| Crystal | System | Method | Remark | Result |
|---|---|---|---|---|
| bare (0001) face of ruthenium | reaction MoO2Cl2 → MoO2Cl* + Cl* at a full inhibitor layer of (dimethylamino)trimethylsilane (bound by SiMe3(NMe2) → SiC5H14N* + ½ H2; 1.9 per nm²), less one molecule per cell,, 1.57 nm² cell | optB88-vdW//r²SCAN+rVV10 | not checked against measurements | reaction energy from the separated reactants to the adsorbed products -3.27 eV |
| amorphous SiO2 with 4.1 OH per 100 Å² of surface | reaction MoF6 → MoF5* + F* at a full inhibitor layer of (dimethylamino)trimethylsilane (bound by SiMe3(NMe2) + H* → SiC3H9* + C2H7N; 2.8 per nm²), 1.45 nm² cell | optB88-vdW//r²SCAN+rVV10 | not checked against measurements; one patch of a glass that a learned potential made; the slab has a lower form | reaction energy from the separated reactants to the adsorbed products 0.24 eV |
| MoOCl2(ads) → MoOCl(ads) + Cl(ads) on the Mo(110) surface | - | r²SCAN+rVV10//rev-vdW-DF2 | this method puts whole depositions too far uphill | ΔrE for separately adsorbed species -0.73 eV |
| BOC(CH3)(CHC(CH3)(O))* → acac* + B* on the Ni(111) surface | acac: acetylacetonate | RPBE//rev-vdW-DF2 | not checked against measurements | ΔrE for separately adsorbed species 1.19 eV |
| amorphous TiO2 with 4.1 OH per 100 Å² of surface | reaction Ru(tmm)(CO)3 → Ru(tmm)(CO)2* + CO (Ru(tmm)(CO)3 = tricarbonyl(trimethylenemethane)ruthenium) at a full inhibitor layer of pyridine (bound by pyridine + H* → C5H6N*; 1.4 per nm²), 1.46 nm² cell | optB88-vdW//r²SCAN+rVV10 | not checked against measurements; one patch of a glass that a learned potential made; the reference layer relaxed to a lower form; the separated products may be too high | reaction energy to the fully separated products, referenced to the separated reactants 0.51 eV |
| surface reaction C5H5* → cyclo[CCHCHCHCH]* + H* over Ir(111) | - | r²SCAN+rVV10//rev-vdW-DF2 | not checked against measurements | ΔrE for separately adsorbed species 0.56 eV |
| β-Si3N4(0001) with surface group densities of 6.0 nm⁻² (OH) and 6.0 nm⁻² (NH) | reaction N-H* + Hf(NMe2)4 → N-Hf(NMe2)3* + HNMe2 (Hf(NMe2)4 = tetrakis(dimethylamido)hafnium) at a full inhibitor layer of (dimethylamino)trimethylsilane (bound by SiMe3(NMe2) + H* → SiC3H9* + C2H7N; 2.0 per nm²), less one molecule per cell,, 1.50 nm² cell | r²SCAN+rVV10 | not checked against measurements; other bonds change too; the slab has a lower form | reaction energy to the fully separated products, referenced to the separated reactants -0.60 eV |
| stepped 4H-SiC(0001) surface with bilayer steps, H-terminated except at the reaction site | reaction F* + H* → HF(g) (recombinative desorption) at an atom of a step's edge and the lower terrace's nearest (C-F and Si-H), 2.62 nm² cell | HSE06-D3(BJ)//r²SCAN+rVV10 | not checked against measurements | reaction energy to the separated products 2.12 eV; reaction energy with products still adsorbed 1.85 eV; product desorption energy 0.27 eV |
| bare TiN(100) | reaction [C2F3O2]* + MoO2Cl2 → Cl* + [C2F3O2]MoO2Cl* at a full inhibitor layer of CF3COOH (bound by CF3COOH → C2O2F3* + ½ H2; 5.6 per nm²), less one molecule per cell,, 1.78 nm² cell | rev-vdW-DF2//r²SCAN+rVV10 | not checked against measurements | reaction energy from the separated reactants to the adsorbed products 0.92 eV |
| the reaction HCOOH* → COOH* + H* on Rh(111) precovered with 6.0 Cl per nm² | 1.01 nm² cell | rev-vdW-DF2 | not checked against measurements | ΔrE for separately adsorbed species -0.29 eV |
| decomposition of adsorbed SiH3N(C(CH3)(NCH(CH3)2))(CH(CH3)2) to adsorbed SiH2N(C(CH3)(NCH(CH3)2))(CH(CH3)2) and an adsorbed hydrogen atom on the Ni/Si-terminated (111) surface of NiSi | - | rev-vdW-DF2 | not checked against measurements | ΔrE for separately adsorbed species -1.43 eV |
| Mo(CO)6(a) → Mo(CO)5(a) + CO(a) at the Si-terminated MoSi2(112) surface, tetragonal polymorph | - | RPBE//rev-vdW-DF2 | this method puts whole depositions too far uphill | ΔrE for separately adsorbed species -0.60 eV |
| a-Ta2O5 | reaction Ta-O + NH3 → Ta-NH2 + H-O of one molecule with one Ta-O bond, lowest found in a search over such bonds | r²SCAN on r²SCAN+rVV10 geometries | the same calculation in r2SCAN+rVV10 missed its lab check on reaction energies; a learned potential made the glass; the search is unsure in glasses with a metal; the attacked bond doesn't fully break | ΔE_rxn (vs. free molecule + empty glass, negative = favourable) -0.34 eV |
| the reaction CH2NC(CH3)NCH2* → CH2NC(CH3)NCH* + H* on Ni-terminated δ-Ni2Si(100) (axes b < a < c) | - | rev-vdW-DF2 | not checked against measurements | ΔrE for separately adsorbed species 0.53 eV |
| Cu(100) with a terrace Cl coverage of 1.0 nm⁻² | etch step *Cu + *Cl → CuCl(g) (the Cu is an adatom, and takes Cl from the terrace), 1.01 nm² cell | RPBE//r²SCAN+rVV10 | not checked against measurements | reaction energy to the separated products 1.91 eV; ΔE_rxn (to adsorbed products) -0.01 eV; E_des of the gaseous product 1.92 eV |
| reaction W(CH3NCH2)(N(CH3)2)* → W(N(CH3)2)* + CH3NCH2* on W(110) | - | rev-vdW-DF2 | this method puts whole depositions too far uphill | ΔrE for separately adsorbed species 0.65 eV |
| bare (0001) face of cobalt | reaction [C2H5O]* + Hf(NMe2)4 → NMe2* + [C2H5O]Hf(NMe2)3 (Hf(NMe2)4 = tetrakis(dimethylamido)hafnium) at a full inhibitor layer of ethanol (bound by EtOH → C2H5O* + ½ H2; 5.4 per nm²), 1.47 nm² cell | optB88-vdW//r²SCAN+rVV10 | not checked against measurements; the separated products may be too high | reaction energy to the fully separated products, referenced to the separated reactants 0.34 eV |
| SiF3I(a) → SiF3(a) + I(a) on the (110) face of CsCl-prototype RuSi terminated by both Ru and Si | - | rev-vdW-DF2 | not checked against measurements | ΔrE for separately adsorbed species -1.49 eV |
| H-covered Si(100)-(2×1) at 1 ML (one H per dimer atom) | reaction Si-H* + CoCp2 → Si-Co(C5H5)* + CpH (ligand exchange on a hydrogen-ended surface), 1.18 nm² cell | r²SCAN+rVV10 | not checked against measurements; its electronic state is in doubt | reaction energy with both reactants and products at infinite separation 1.11 eV; product desorption energy 0.91 eV |
| reaction MoCp2* + H* → Mo(Cp)* + CpH* on Si-terminated Mo3Si(110) | - | r²SCAN+rVV10//rev-vdW-DF2 | this method puts whole depositions too far uphill | ΔrE for separately adsorbed species -1.49 eV |
| amorphous Al2O3 with 7.2 OH per 100 Å² of surface | reaction [C6H6N]* + MoCl5 → Cl* + [C6H6N]MoCl4 at a full inhibitor layer of aniline (bound by aniline + OH* → C6H6N* + H2O; 4.5 per nm²), 1.11 nm² cell | r²SCAN+rVV10 | not checked against measurements; one patch of a glass that a learned potential made; the slab has a lower form | reaction energy to the fully separated products, referenced to the separated reactants -0.49 eV |
| reaction Rh(acac)3* → Rh(CH3C(O)CC(CH3)O)(acac)2* + H* on Al/Rh-terminated RhAl(110) | acac: acetylacetonate | rev-vdW-DF2 | this method puts whole depositions too far uphill; the surface itself rearranges; close to its periodic image, so may depend on the cell's size | ΔrE for separately adsorbed species -2.37 eV |
| surface reaction CH3CCH(ads) → CH3CC(ads) + H(ads) on C49-TiSi2(021) with Si termination (lattice parameters a < c < b) | - | r²SCAN+rVV10//rev-vdW-DF2 | not checked against measurements | ΔrE for separately adsorbed species 0.08 eV |
| reaction Si3H8* → SiH3SiH2SiH2* + H* on Si-terminated ZrSi2(021) (axes c < a < b) | - | r²SCAN+rVV10//rev-vdW-DF2 | not checked against measurements; a pose with a barely broken bond is lower | ΔrE for separately adsorbed species -1.62 eV |
| loss of one H from AlH3(N(CH3)3)* to form AlH2(N(CH3)3)* and H* on mixed Al/Ir-terminated IrAl(110) | - | rev-vdW-DF2 | this method puts whole depositions too far uphill; a bond is so stretched that an adsorbate may be little more than its pieces | ΔrE for separately adsorbed species -0.14 eV |
| Ge(100)-(2×1), with one Cl on each dimer atom | etch step (*Ge)GeCl3 → *GeCl + GeCl2(g) (GeCl2 leaving; once the site has reacted with 2 Cl2), 1.28 nm² cell | r²SCAN+rVV10 | this method missed its lab check on desorption; includes the strain of a crowded layer | reaction energy to the separated products 0.32 eV; E_des of the gaseous product 0.33 eV |
| BN* → B* + N* step on Si-terminated RhSi(011), a MnP-type structure indexed with b < a < c | - | optB88-vdW//rev-vdW-DF2 | not checked against measurements | ΔrE for separately adsorbed species 2.13 eV |
| a-Hf2Si2O5N2 | reaction Si-N + NH3 → Si-NH2 + H-N of one molecule with one Si-N bond, at one 1.78 Å bond picked for a low transition state and for a low product, with the attacked Si bonded to 3 O and 1 N, and the leaving N to 3 Si at angles of 116° and 120° to the bond | r²SCAN+rVV10 | this method missed its lab check on reaction energies; a learned potential made the glass; other bonds change too; the search is unsure in glasses with a metal | ΔE_rxn (vs. free molecule + empty glass, negative = favourable) -1.48 eV |
| Si0.5Ge0.5(100)-(2×1) with its dimer atoms each bearing one Cl | etch step (*Ge)2GeCl2 → the surface without it + GeCl2(g) (GeCl2 leaving; once the site has reacted with 1 Cl2), at a site where one Ge atom starts bonded to Cl at 2.14, Cl at 2.25, Ge at 2.43, Ge at 2.53 Å, 1.22 nm² cell | r²SCAN+rVV10 | not checked against measurements; includes the strain of a crowded layer; one random arrangement of the alloy | ΔE_rxn (to adsorbed products) 0.49 eV |
| amorphous HfO2 with 6.7 OH per 100 Å² of surface | reaction [C2H5O]* + HfCl4 → Cl* + [C2H5O]HfCl3 at a full inhibitor layer of ethanol (bound by EtOH + OH* → C2H5O* + H2O; 5.9 per nm²), less one molecule per cell,, 1.19 nm² cell | r²SCAN+rVV10 | not checked against measurements; one patch of a glass that a learned potential made; the separated products may be too high | reaction energy to the fully separated products, referenced to the separated reactants -0.43 eV |
| reaction NiCl* → Ni* + Cl* on Al/Ni-terminated NiAl(110) precovered with 7.5 AlCl per nm² | 0.94 nm² cell | RPBE//rev-vdW-DF2 | this method puts whole depositions too far uphill; the layer rearranges into a higher form than its reference, and a lower one may exist; an adsorbed state may be short-lived | ΔrE for separately adsorbed species -0.34 eV |
| surface decomposition of SiH2Cl* to SiH2* + Cl* on the Si termination of CoSi2(111) | - | r²SCAN+rVV10//rev-vdW-DF2 | not checked against measurements | ΔrE for separately adsorbed species -0.18 eV |